Simulation summary

* P4O6S4 (I-4c2): r²SCAN+rVV10 electron density of states mass 1.5 m_e, effective density of conduction states at 300 K 4.6e+19 per cm³, distance to the next conduction band 0.00 eV, hole mass 2.3 m_e, hole density of states mass 3.3 m_e, effective density of valence states at 300 K 1.5e+20 per cm³
* Tl₂CdCoF₆ (P2/m): r²SCAN+U electron density of states mass 0.59 m_e, effective density of conduction states at 300 K 1.1e+19 per cm³, distance to the next conduction band of its spin 0.41 eV, hole mass 21 m_e, hole density of states mass 11 m_e, effective density of valence states at 300 K 8.6e+20 per cm³
* KMnCl₃·2H₂O (P1̄): r²SCAN+U electron density of states mass 0.26 m_e, effective density of conduction states at 300 K 3.4e+18 per cm³, distance to the next conduction band of its spin 1.61 eV, distance to the conduction bottom of the other spin 0.36 eV, hole mass 9.8 m_e, hole density of states mass 8.0 m_e
* CdCr2(P2O7)2 (P-1): r²SCAN+U electron density of states mass 1.6 m_e, effective density of conduction states at 300 K 5.1e+19 per cm³, distance to the next conduction band of its spin 0.19 eV, distance to the conduction bottom of the other spin 0.09 eV, hole mass 4.6 m_e, hole density of states mass 2.8 m_e
* NaCo3(HAsO4)2(AsO4) (C2/c): r²SCAN+U electron density of states mass 0.41 m_e, effective density of conduction states at 300 K 6.6e+18 per cm³, distance to the next conduction band of its spin 0.24 eV, hole mass 18 m_e, hole density of states mass 10 m_e, effective density of valence states at 300 K 8.2e+20 per cm³
* Cs₂KInAs₂ (Ibam): r²SCAN+rVV10 electron density of states mass 0.19 m_e, effective density of conduction states at 300 K 2e+18 per cm³, distance to the next conduction band 0.53 eV, hole mass 1.5 m_e, hole density of states mass 2.5 m_e, effective density of valence states at 300 K 1e+20 per cm³
* MgTa₂Ir₃Sb₃ (Cc): r²SCAN electron density of states mass 0.62 m_e, effective density of conduction states at 300 K 1.2e+19 per cm³, distance to the next conduction band 0.58 eV, hole mass 1.8 m_e, hole density of states mass 5.0 m_e, effective density of valence states at 300 K 2.8e+20 per cm³
* CaPdIrO₆ (P3̄1c): r²SCAN electron density of states mass 25 m_e, effective density of conduction states at 300 K 3.1e+21 per cm³, distance to the next conduction band of its spin 0.03 eV, hole mass 4.5 m_e, hole density of states mass 10 m_e, effective density of valence states at 300 K 8.3e+20 per cm³
* AgGeTeO₆ (C2/c): r²SCAN electron density of states mass 4.8 m_e, effective density of conduction states at 300 K 2.6e+20 per cm³, distance to the next conduction band of its spin 0.00 eV, hole mass 2.5 m_e, hole density of states mass 4.7 m_e, effective density of valence states at 300 K 2.5e+20 per cm³
* Cs₂ThCl₆ (P3̄m1): r²SCAN+rVV10 electron density of states mass 19 m_e, effective density of conduction states at 300 K 2e+21 per cm³, distance to the next conduction band 0.13 eV, hole mass 3.8 m_e, hole density of states mass 8.7 m_e, effective density of valence states at 300 K 6.4e+20 per cm³
* K₂WBr₆ (I4/m): r²SCAN+U+rVV10 electron density of states mass 2.1 m_e, effective density of conduction states at 300 K 7.8e+19 per cm³, distance to the next conduction band of its spin 1.13 eV, hole mass 11 m_e, hole density of states mass 14 m_e, effective density of valence states at 300 K 1.3e+21 per cm³
* RbNaPuCl₆ (P3̄1c): r²SCAN+rVV10 electron density of states mass 16 m_e, effective density of conduction states at 300 K 1.7e+21 per cm³, distance to the next conduction band of its spin 0.00 eV, distance to the conduction bottom of the other spin 1.02 eV, hole mass 12 m_e, hole density of states mass 5.4 m_e
* Cs₃SbS₃ (P2₁3): r²SCAN+rVV10 electron density of states mass 8.4 m_e, effective density of conduction states at 300 K 6.1e+20 per cm³, distance to the next conduction band 0.00 eV, hole mass 17 m_e, hole density of states mass 17 m_e, effective density of valence states at 300 K 1.8e+21 per cm³
* Ba₂SiSe₄ (Ama2): r²SCAN+rVV10 electron density of states mass 0.64 m_e, effective density of conduction states at 300 K 1.3e+19 per cm³, distance to the next conduction band 0.13 eV, hole mass 1.8 m_e, hole density of states mass 2.9 m_e, effective density of valence states at 300 K 1.3e+20 per cm³
* C10H12O4N2 (P-1): r²SCAN+rVV10 electron density of states mass 8.6 m_e, effective density of conduction states at 300 K 6.4e+20 per cm³, distance to the next conduction band 0.10 eV, hole mass 2.3 m_e, hole density of states mass 2.4 m_e, effective density of valence states at 300 K 9.5e+19 per cm³
* MgCdGe₂As₄ (I4̄): r²SCAN+rVV10 electron density of states mass 0.071 m_e, effective density of conduction states at 300 K 4.8e+17 per cm³, distance to the next conduction band 0.75 eV, hole mass 0.36 m_e, hole density of states mass 0.41 m_e, effective density of valence states at 300 K 6.6e+18 per cm³
* Sr3GaHO4 (I4/mcm): r²SCAN electron density of states mass 2.1 m_e, effective density of conduction states at 300 K 7.4e+19 per cm³, distance to the next conduction band 0.38 eV, hole mass 1.4 m_e, hole density of states mass 1.3 m_e, effective density of valence states at 300 K 3.6e+19 per cm³
* La₂MgCrO₆ (C2/m): r²SCAN+U electron density of states mass 4.2 m_e, effective density of conduction states at 300 K 2.1e+20 per cm³, distance to the next conduction band of its spin 1.42 eV, hole mass 3.7 m_e, hole density of states mass 3.3 m_e, effective density of valence states at 300 K 1.5e+20 per cm³
* CdO (I4/mcm): r²SCAN electron density of states mass 0.18 m_e, effective density of conduction states at 300 K 1.9e+18 per cm³, hole mass 1.1 m_e, hole density of states mass 2.7 m_e, effective density of valence states at 300 K 1.1e+20 per cm³, distance to the next valence band 0.20 eV
* NaRhP2O7 (P21): r²SCAN electron density of states mass 2.1 m_e, effective density of conduction states at 300 K 7.7e+19 per cm³, distance to the next conduction band 0.23 eV, hole mass 5.0 m_e, hole density of states mass 5.6 m_e, effective density of valence states at 300 K 3.3e+20 per cm³
* SrYAuS₃ (P2₁/m): r²SCAN electron density of states mass 0.44 m_e, effective density of conduction states at 300 K 7.4e+18 per cm³, distance to the next conduction band 0.90 eV, hole mass 0.57 m_e, hole density of states mass 0.98 m_e, effective density of valence states at 300 K 2.4e+19 per cm³
* MgSeO₃ (Pnma): r²SCAN electron density of states mass 3.1 m_e, effective density of conduction states at 300 K 1.4e+20 per cm³, distance to the next conduction band 0.00 eV, hole mass 2.5 m_e, hole density of states mass 4.0 m_e, effective density of valence states at 300 K 2e+20 per cm³
* Li2LaIO6 (R-3): r²SCAN electron density of states mass 3.2 m_e, effective density of conduction states at 300 K 1.5e+20 per cm³, distance to the next conduction band 1.70 eV, hole mass 3.3 m_e, hole density of states mass 13 m_e, effective density of valence states at 300 K 1.2e+21 per cm³
* Rb₆InP₃S₁₄ (C2/c): r²SCAN+rVV10 electron density of states mass 5.1 m_e, effective density of conduction states at 300 K 2.9e+20 per cm³, distance to the next conduction band 0.00 eV, hole mass 4.5 m_e, hole density of states mass 4.1 m_e, effective density of valence states at 300 K 2.1e+20 per cm³
* NaBeZnAs2 (C2/m): r²SCAN electron density of states mass 1.0 m_e, effective density of conduction states at 300 K 2.6e+19 per cm³, distance to the next conduction band 0.98 eV, hole mass 0.24 m_e, hole density of states mass 0.57 m_e, effective density of valence states at 300 K 1.1e+19 per cm³
* NaThCoH₆ (F4̄3m): r²SCAN electron density of states mass 0.73 m_e, effective density of conduction states at 300 K 1.6e+19 per cm³, distance to the next conduction band of its spin 0.50 eV, hole mass 2.5 m_e, hole density of states mass 4.3 m_e, effective density of valence states at 300 K 2.2e+20 per cm³
* La2CdB10O19 (C2): r²SCAN electron density of states mass 10 m_e, effective density of conduction states at 300 K 8.1e+20 per cm³, distance to the next conduction band 0.01 eV, hole mass 18 m_e, hole density of states mass 14 m_e, effective density of valence states at 300 K 1.3e+21 per cm³
* FeCr₂O₄ (I4₁/amd): r²SCAN+U electron density of states mass 1.5 m_e, effective density of conduction states at 300 K 4.7e+19 per cm³, distance to the next conduction band of its spin 0.00 eV, distance to the conduction bottom of the other spin 0.18 eV, hole mass 6.6 m_e, hole density of states mass 15 m_e
* Na₄CrTi₃S₈ (R3m): r²SCAN electron density of states mass 1.3 m_e, effective density of conduction states at 300 K 3.7e+19 per cm³, distance to the next conduction band of its spin 0.52 eV, distance to the conduction bottom of the other spin 0.13 eV, hole mass 3.0 m_e, hole density of states mass 6.7 m_e
* BaVS₃ (Pnma): r²SCAN electron density of states mass 2.5 m_e, effective density of conduction states at 300 K 9.7e+19 per cm³, distance to the next conduction band of its spin 0.00 eV, distance to the conduction bottom of the other spin 0.34 eV, hole mass 4.4 m_e, hole density of states mass 7.5 m_e
* Rh3SBr7 (P3m1): r²SCAN+rVV10 electron density of states mass 5.7 m_e, effective density of conduction states at 300 K 3.4e+20 per cm³, distance to the next conduction band 0.04 eV, hole mass 3.7 m_e, hole density of states mass 6.7 m_e, effective density of valence states at 300 K 4.4e+20 per cm³
* Co6OF11 (C2): r²SCAN+U electron density of states mass 12 m_e, effective density of conduction states at 300 K 1.1e+21 per cm³, distance to the next conduction band of its spin 0.22 eV, distance to the conduction bottom of the other spin 2.15 eV, hole mass 21 m_e, hole density of states mass 18 m_e